Within optB88-vdW//rev-vdW-DF2, the reaction AlH(CH3)F* → AlH(CH3)* + F* on Al/Ru-terminated RuAl(110) (remark: this method puts whole depositions too far uphill) is found to have a reaction energy at infinite separation of the adsorbed species of 0.52 eV.

a lone Al adatom at a square-microfaceted A step on Au(111) was studied in r²SCAN+rVV10 (remark: this method missed its lab check on metal adatoms; the adatom is metastable, as it's lower once it enters or rearranges the surface), where its E_ads(step foot) relative to the gas-phase atom (negative = exothermic) equals -4.574 eV.

Within r2SCAN, ruthenium monosilicide (RuSi) (Pm-3m) (under [110] uniaxial compressive stress) (remark: run without spin, though a magnetic state lies lower at the highest stress) is found to have a d(Ru–Ru) of the most stretched bond at a compressive strain of 0% of 2.913 Å, a d(Ru–Ru) of the most stretched bond at a compressive strain of 0.8% of 2.916 Å, a d(Ru–Ru) of the most stretched bond at a compressive strain of 2% of 2.921 Å, a d(Ru–Ru) of the most stretched bond at a compressive strain of 4% of 2.934 Å, a d(Ru–Ru) of the most stretched bond at a compressive strain of 6% of 2.951 Å and a d(Ru–Ru) of the most stretched bond at a compressive strain of 8% of 2.971 Å.

Within r²SCAN-D4/SMD//B3LYP-D4, the aqueous oxidation of the Si-C bond in SiF3-CH2SiH3, a cluster model of SiC or SiCO, by H2SO5 (1 mol dm⁻³ preassociated etchant, 3 further water molecules treated explicitly, oxidation in more than one elementary step) (remark: this method missed its lab check; in ωB97M-V/SMD it lies below a neighboring minimum, so is no barrier from that side) is found to have a Gibbs free energy difference ΔG at 25 °C of transition state 1 (Si-O formation accompanied by H transfer) with respect to the sum of the isolated reactants of 52.7 kJ mol⁻¹.

Within r2SCAN, cadmium selenide (CdSe) (F-43m) (under (111)[1-10] shear, all other stress components relaxed) is found to have a change in volume when sheared to 21% strain of -2.2 %, a change in volume when sheared to 24.5% strain of -3.0 %, a change in volume when sheared to 28% strain of -4.1 %, a change in volume when sheared to 31.5% strain of -5.2 %, a change in volume when sheared to 35% strain of -6.4 % and a change in volume when sheared to 36.8% strain of -7.0 %.

Pd at the fcc Cu Σ17(410)[001] symmetric tilt grain boundary (substituted for the most compressed Cu atom, one solute atom per 0.79 nm² of grain boundary) was studied in r2SCAN (remark: this method missed its lab check), where its segregation energy relative to a substitutional site in bulk Cu (negative = favorable segregation) equals 0.37 eV.

Within LAK on r²SCAN geometries, an In atom (bonded to 5 O; 3.33 Å from the defect) at an O vacancy (charge +2; the missing O was bonded to 3 In; nearest metals In at 2.0 Å, In at 2.3 Å, Zn at 3.3 Å, In at 3.3 Å and In at 3.6 Å) in a-InZnO (In:Zn = 2:1) (remark: such values missed their lab check, which had only other elements; a learned potential made the glass; the structure isn't a minimum in HSE06; includes a lasting rearrangement of the glass) is found to have a ¹¹⁵In quadrupole coupling C_Q (eQV_zz/h) of -203 MHz.

An O atom (bonded to 3 Ga; 2.55 Å from the defect) at interstitial H (charge -1; as H on metal; nearest metals Ga at 1.6 Å, Ga at 1.9 Å, Ga at 2.9 Å, Ga at 3.0 Å and Ga at 3.4 Å) in am-Ga2O3 was studied in r2SCAN (remark: not checked against measurements; a learned potential made the glass; usually not the lowest form at this charge; includes a lasting rearrangement of the glass; without the cell's charged background, about 0.2 eV higher per unit of positive charge; with the core hole its sign may differ), where its ΔE_B(O 1s, initial state) with respect to the pristine-film O average equals -0.22 eV and its initial-state oxygen 1s core-electron binding energy minus that of the same atom without the defect equals -0.19 eV.

Within r2SCAN, an O atom (bonded to 2 In and 1 Zn; 3.69 Å from the defect) at interstitial H (charge -1; as a hydroxyl; nearest metals In at 2.5 Å, In at 2.7 Å, In at 2.8 Å, In at 3.2 Å and In at 3.3 Å) in amorphous oxide with a metal composition of In:Ga:Zn = 4:1:1 (remark: such values missed their lab check; a learned potential made the glass; metals trap two of the electrons, and in HSE06 such forms are almost never as stable as charge +1; includes a lasting rearrangement of the glass; the sign means little, as η is near 1) is found to have a C_Q (e²qQ/h) of ¹⁷O of -4.81 MHz and an asymmetry parameter η of the electric field gradient tensor of 0.95.

Within HSE06, a nearest-neighbor As_Ge–Va_Ge pair in germanium (Ge) (at the measured lattice, charge 0, spin 1/2, about Cs symmetry, nucleus: Ge with 4 Ge at 2.44 to 2.48 Å, 2.48 Å from the atom with the most spin, mean of 2 alike) (remark: probably depends on the cell's size; sensitive to the k-mesh) is found to have an atomic spin population (Voronoi partitioning) of 0.046 electrons, a site-projected net spin of s character (PAW sphere) of 0.002 electrons, a l = 1 component of the spin population in the atom's PAW sphere of 0.020 electrons and a d-orbital spin population in the atom's PAW sphere of 0.003 electrons.

The bound P–vacancy pair, with the vacancy on the Al site, in platinum dialuminide (PtAl2) (Fm-3m) (P coordinated by 4 Pt and 6 Al, vacancy formation energy included, P from PH3 releasing H2, removed Al referenced to elemental Al) was studied in r²SCAN+rVV10 on rescaled r²SCAN geometries (remark: not checked against measurements), where its solution energy without ZPE correction equals 0.70 eV and its dissolution energy with r2SCAN zero-point correction equals 0.50 eV.

Within r2SCAN, an O atom (bonded to 2 In and 1 Ga; 3.13 Å from the defect) at interstitial H (charge -1; as H on metal; nearest metals In at 1.8 Å, Ga at 2.4 Å, Ga at 2.9 Å, In at 2.9 Å and Zn at 3.0 Å) in amorphous oxide with a metal composition of In:Ga:Zn = 3:2:1 (remark: such values missed their lab check; a learned potential made the glass; usually not the lowest form at this charge) is found to have a C_Q (e²qQ/h) of ¹⁷O of 5.48 MHz and an asymmetry parameter η of the electric field gradient tensor of 0.27.